Computed values

Compound; System; Functional; Remark; O 1s BE shift (initial state only) vs. mean O BE of the defect-free film [eV]; Change in the atom's initial-state O 1s binding energy on introducing the defect [eV]
glassy InGaZnO4; "O atom (bonded to 1 In, 2 Ga and 1 Zn; 3.15 Å from the defect) at an O vacancy holding one H (charge +1; as H on metal; the missing O was bonded to 2 In and 1 Ga; nearest metals Ga at 1.9 Å, In at 2.1 Å, In at 2.7 Å, In at 3.5 Å and In at 3.6 Å)"; DFT-r2SCAN; "not checked against measurements; a learned potential made the glass; without the cell's charged background, about 0.2 eV higher per unit of positive charge; with the core hole its sign may differ"; 0.10; 0.16
amorphous In-Ga-Zn-O (In:Ga:Zn = 1:3:6); "O atom (bonded to 2 Ga and 1 Zn; 3.00 Å from the defect) at an O vacancy (charge 0; the missing O was bonded to 1 In, 2 Ga and 1 Zn; nearest metals Ga at 1.7 Å, Ga at 1.7 Å, Zn at 1.8 Å, In at 2.7 Å and Ga at 3.2 Å)"; DFT-r2SCAN; "not checked against measurements; a learned potential made the glass; with the core hole its sign may differ"; 0.00; -0.10
amorphous ternary oxide containing indium and zinc in a mole ratio of 2 to 1; "O atom (bonded to 3 In; 3.70 Å from the defect) at an O vacancy holding one H (charge +1; as H on metal; the missing O was bonded to 4 In; nearest metals In at 2.1 Å, In at 2.2 Å, In at 2.6 Å, In at 3.0 Å and In at 3.5 Å)"; DFT-r2SCAN; "not checked against measurements; a learned potential made the glass; without the cell's charged background, about 0.2 eV higher per unit of positive charge; with the core hole its sign may differ"; -0.30; 0.17
amorphous In-Ga oxide (In:Ga = 3:1); "O atom (bonded to 2 In and 1 Ga; 3.42 Å from the defect) at an O vacancy holding two H (charge +2; as one H on metal and a hydroxyl; the missing O was bonded to 1 In and 2 Ga; nearest metals Ga at 1.7 Å, Ga at 2.2 Å, In at 2.4 Å, In at 3.2 Å and Ga at 3.4 Å)"; DFT-r2SCAN; "not checked against measurements; a learned potential made the glass; includes a lasting rearrangement of the glass; without the cell's charged background, about 0.2 eV higher per unit of positive charge; with the core hole its sign may differ"; -0.05; 0.04
amorphous ternary oxide containing indium and zinc in a mole ratio of 1 to 5; "O atom (bonded to 1 In and 3 Zn; 3.80 Å from the defect) at interstitial H (charge +1; as a hydroxyl; nearest metals Zn at 2.3 Å, Zn at 2.4 Å, Zn at 2.4 Å, Zn at 2.5 Å and Zn at 2.9 Å)"; DFT-r2SCAN; "not checked against measurements; a learned potential made the glass; includes a lasting rearrangement of the glass; without the cell's charged background, about 0.2 eV higher per unit of positive charge; with the core hole its sign may differ"; -0.15; -0.13
amorphous In-Ga-Zn oxide (In:Ga:Zn = 2:2:1); "O atom (bonded to 2 In and 1 Ga; 2.99 Å from the defect) at interstitial H (charge +1; as a hydroxyl; nearest metals Zn at 2.5 Å, Zn at 2.7 Å, Ga at 2.8 Å, In at 2.8 Å and In at 2.9 Å)"; DFT-r2SCAN; "not checked against measurements; a learned potential made the glass; without the cell's charged background, about 0.2 eV higher per unit of positive charge; with the core hole its sign may differ"; 0.38; 0.10
amorphous In-Ga-Zn-O (In:Ga:Zn = 2:1:2); "O atom (bonded to 2 In and 1 Zn; to 3 In and 1 Zn without the defect; 3.57 Å from the defect) at interstitial H (charge -1; as a hydroxyl; nearest metals In at 2.6 Å, Zn at 2.7 Å, In at 2.7 Å, In at 2.7 Å and In at 2.8 Å)"; DFT-r2SCAN; "not checked against measurements; a learned potential made the glass; it may ionize in a larger cell; metals trap two of the electrons, and in HSE06 such forms are almost never as stable as charge +1; includes a lasting rearrangement of the glass; without the cell's charged background, about 0.2 eV higher per unit of positive charge; with the core hole its sign may differ"; -0.15; -0.01
amorphous In-Ga-Zn-O (In:Ga:Zn = 1:4:1); "O atom (bonded to 2 Ga and 1 Zn; 2.72 Å from the defect) at interstitial H (charge -1; as H on metal; nearest metals Ga at 1.5 Å, Zn at 1.7 Å, Ga at 2.9 Å, Ga at 3.3 Å and Ga at 3.4 Å)"; DFT-r2SCAN; "not checked against measurements; a learned potential made the glass; usually not the lowest form at this charge; without the cell's charged background, about 0.2 eV higher per unit of positive charge; with the core hole its sign may differ"; -0.21; -0.32
amorphous In-Zn oxide (In:Zn = 5:1); "O atom (neighbours In at 2.00 Å (which has 4 O), In at 2.03 Å (5 O), In at 2.19 Å (5 O); 3.04 Å from the defect) at an O vacancy (charge +2; the missing O was bonded to 1 In and 2 Zn; nearest metals In at 2.4 Å, Zn at 2.4 Å, Zn at 2.7 Å, In at 3.6 Å and In at 3.7 Å)"; DFT-r2SCAN; "not checked against measurements; a learned potential made the glass; without the cell's charged background, about 0.2 eV higher per unit of positive charge; with the core hole its sign may differ"; 0.48; 0.71
amorphous In-Ga-Zn oxide (In:Ga:Zn = 1:3:2); "O atom (bonded to 1 In, 1 Ga and 1 Zn; 3.44 Å from the defect) at interstitial H (charge +1; as a hydroxyl; nearest metals Ga at 2.5 Å, Zn at 2.6 Å, Zn at 2.6 Å, Zn at 2.7 Å and Zn at 2.7 Å)"; DFT-r2SCAN; "not checked against measurements; a learned potential made the glass; without the cell's charged background, about 0.2 eV higher per unit of positive charge; with the core hole its sign may differ"; -0.54; 0.30
amorphous In-Ga-Zn oxide (In:Ga:Zn = 1:1:4); "O atom (bonded to 2 Ga and 1 Zn; 3.18 Å from the defect) at an O vacancy holding two H (charge 0; as two H on metals; the missing O was bonded to 1 In and 3 Zn; nearest metals Zn at 1.9 Å, Zn at 2.1 Å, Zn at 2.3 Å, In at 2.6 Å and Zn at 3.1 Å)"; DFT-r2SCAN; "not checked against measurements; a learned potential made the glass; with the core hole its sign may differ"; 0.16; 0.00
amorphous In-Ga-Zn-O (In:Ga:Zn = 3:2:1); "O atom (neighbours Ga at 1.81 Å (which has 4 O), Zn at 1.98 Å (5 O), In at 2.09 Å (5 O); 2.96 Å from the defect) at an O vacancy (charge +2; the missing O was bonded to 3 In and 1 Ga; nearest metals Ga at 2.1 Å, In at 2.3 Å, In at 2.4 Å, In at 2.8 Å and Zn at 2.9 Å)"; DFT-r2SCAN; "not checked against measurements; a learned potential made the glass; includes a lasting rearrangement of the glass; without the cell's charged background, about 0.2 eV higher per unit of positive charge; with the core hole its sign may differ"; -0.62; -0.78
amorphous In-Ga-Zn-O (In:Ga:Zn = 2:1:1); "O atom (of a hydroxyl; neighbours Zn at 1.99 Å (which has 4 O), In at 2.23 Å (6 O), In at 2.35 Å (7 O); H at 0.969 Å; 0.97 Å from the defect) at interstitial H (charge -1; as a hydroxyl; nearest metals Zn at 2.3 Å, In at 2.6 Å, In at 2.7 Å, In at 3.0 Å and In at 3.0 Å)"; DFT-r2SCAN; "not checked against measurements; a learned potential made the glass; it may ionize in a larger cell; metals trap two of the electrons, and in HSE06 such forms are almost never as stable as charge +1; without the cell's charged background, about 0.2 eV higher per unit of positive charge; with the core hole its sign may differ"; 0.98; 1.71
amorphous In-Ga-Zn-O (In:Ga:Zn = 4:1:1); "O atom (bonded to 3 In and 1 Zn; 2.51 Å from the defect) at interstitial H (charge +1; as a hydroxyl; nearest metals In at 2.3 Å, In at 2.6 Å, Zn at 2.6 Å, In at 2.6 Å and In at 2.8 Å)"; DFT-r2SCAN; "not checked against measurements; a learned potential made the glass; without the cell's charged background, about 0.2 eV higher per unit of positive charge; with the core hole its sign may differ"; -0.03; 0.12
amorphous In-Ga-Zn-O (In:Ga:Zn = 5:1:3); "O atom (bonded to 2 In and 1 Zn; to 2 In and 2 Zn without the defect; 3.71 Å from the defect) at interstitial H (charge -1; as a hydroxyl; nearest metals In at 2.5 Å, In at 2.6 Å, In at 2.6 Å, In at 2.7 Å and Zn at 3.4 Å)"; DFT-r2SCAN; "not checked against measurements; a learned potential made the glass; it may ionize in a larger cell; metals trap two of the electrons, and in HSE06 such forms are almost never as stable as charge +1; includes a lasting rearrangement of the glass; without the cell's charged background, about 0.2 eV higher per unit of positive charge; with the core hole its sign may differ"; -0.31; 0.09
amorphous In-Ga-Zn-O (In:Ga:Zn = 5:1:6); "O atom (bonded to 2 In and 1 Zn; 2.87 Å from the defect) at an O vacancy holding two H (charge +2; as one H on metal and a hydroxyl; the missing O was bonded to 3 In; nearest metals In at 2.0 Å, In at 2.3 Å, In at 2.6 Å, In at 2.9 Å and In at 3.3 Å)"; DFT-r2SCAN; "not checked against measurements; a learned potential made the glass; without the cell's charged background, about 0.2 eV higher per unit of positive charge; with the core hole its sign may differ"; 0.00; 0.12
glassy Ga2O3; "O atom (bonded to 4 Ga; 3.53 Å from the defect) at an O vacancy holding one H (charge -1; as H on metal; the missing O was bonded to 3 Ga; nearest metals Ga at 1.3 Å, Ga at 1.6 Å, Ga at 2.6 Å, Ga at 3.5 Å and Ga at 3.5 Å)"; DFT-r2SCAN; "not checked against measurements; a learned potential made the glass; metals trap two of the electrons, and in HSE06 such forms are almost never as stable as charge +1; without the cell's charged background, about 0.2 eV higher per unit of positive charge; with the core hole its sign may differ"; 0.58; -0.02
amorphous In-Ga-Zn-O (In:Ga:Zn = 1:1:2); "O atom (bonded to 1 In, 1 Ga and 2 Zn; 2.57 Å from the defect) at an O vacancy holding one H (charge -1; as H on metal; the missing O was bonded to 1 In, 1 Ga and 2 Zn; nearest metals Zn at 1.9 Å, Zn at 1.9 Å, In at 2.5 Å, Ga at 2.9 Å and In at 3.4 Å)"; DFT-r2SCAN; "not checked against measurements; a learned potential made the glass; it may ionize in a larger cell; metals trap two of the electrons, and in HSE06 such forms are almost never as stable as charge +1; includes a lasting rearrangement of the glass; without the cell's charged background, about 0.2 eV higher per unit of positive charge; with the core hole its sign may differ"; 0.08; 0.33
amorphous ternary oxide containing gallium and zinc in a mole ratio of 1 to 1; "O atom (bonded to 2 Ga and 1 Zn; 2.40 Å from the defect) at interstitial H (charge -1; as H on metal; nearest metals Zn at 1.6 Å, Zn at 1.9 Å, Ga at 2.2 Å, Ga at 3.0 Å and Ga at 3.1 Å)"; DFT-r2SCAN; "not checked against measurements; a learned potential made the glass; usually not the lowest form at this charge; without the cell's charged background, about 0.2 eV higher per unit of positive charge; with the core hole its sign may differ"; 0.01; -0.33
glassy In2O3; "O atom (bonded to 4 In; 3.68 Å from the defect) at interstitial H (charge +1; as a hydroxyl; nearest metals In at 2.9 Å, In at 2.9 Å, In at 2.9 Å, In at 3.1 Å and In at 3.1 Å)"; DFT-r2SCAN; "not checked against measurements; a learned potential made the glass; without the cell's charged background, about 0.2 eV higher per unit of positive charge; with the core hole its sign may differ"; 0.35; 0.20
amorphous In-Ga-Zn oxide (In:Ga:Zn = 10:1:1); "O atom (bonded to 2 In and 1 Ga; 2.52 Å from the defect) at interstitial H (charge -1; as H on metal; nearest metals In at 1.9 Å, In at 2.0 Å, Ga at 2.8 Å, Ga at 3.0 Å and In at 3.1 Å)"; DFT-r2SCAN; "not checked against measurements; a learned potential made the glass; usually not the lowest form at this charge; without the cell's charged background, about 0.2 eV higher per unit of positive charge; with the core hole its sign may differ"; 0.18; -0.18
amorphous In-Ga oxide (In:Ga = 2:1); "O atom (bonded to 2 In and 1 Ga; 2.92 Å from the defect) at an O vacancy holding one H (charge -1; as H on metal; the missing O was bonded to 3 In and 1 Ga; nearest metals In at 1.7 Å, Ga at 2.2 Å, In at 2.2 Å, Ga at 2.5 Å and Ga at 3.5 Å)"; DFT-r2SCAN; "not checked against measurements; a learned potential made the glass; metals trap two of the electrons, and in HSE06 such forms are almost never as stable as charge +1; without the cell's charged background, about 0.2 eV higher per unit of positive charge; with the core hole its sign may differ"; 0.19; 0.44
amorphous ternary oxide containing indium and zinc in a mole ratio of 1 to 1; "O atom (of a hydroxyl; neighbours Zn at 2.01 Å (which has 4 O), In at 2.15 Å (5 O), In at 2.23 Å (7 O); H at 0.997 Å; 1.0 Å from the defect) at interstitial H (charge -1; as a hydroxyl; nearest metals Zn at 2.4 Å, Zn at 2.5 Å, In at 2.5 Å, In at 2.6 Å and In at 2.7 Å)"; DFT-r2SCAN; "not checked against measurements; a learned potential made the glass; it may ionize in a larger cell; metals trap two of the electrons, and in HSE06 such forms are almost never as stable as charge +1; includes a lasting rearrangement of the glass; without the cell's charged background, about 0.2 eV higher per unit of positive charge; with the core hole its sign may differ"; 0.64; 0.56